Calculated properties

Formula; Space group; System; Method; Remark; Result
TiSSe; P3m1; 2D sheet, 1 monolayer; revPBE; doubtful: it includes the strain energy of another functional's geometry; formation energy from the elements -1.17 eV per atom
Ti4C3N; Pm-3m; substitutional zirconium on the titanium site (next to 4 C and 2 N), 1 of 16 replaced; LDA; -; density of electronic states g(E) within roughly 0.4 eV on either side of the Fermi level 0.239 states/eV per atom
GeSi2O6; C2; -; PBE0@PBE; -; "computed largest gap near EF 7.600 eV; computed gap between the highest occupied and lowest unoccupied levels 7.600 eV"
Mg5Al3; C2; substitutional cadmium on the magnesium site (site 3 of 3), Cd doping level: 10%; LAK; doubtful: the k-mesh, or the interpolation on it, may be too coarse; density of electronic states g(E) within roughly 0.4 eV on either side of the Fermi level 0.351 states/eV per atom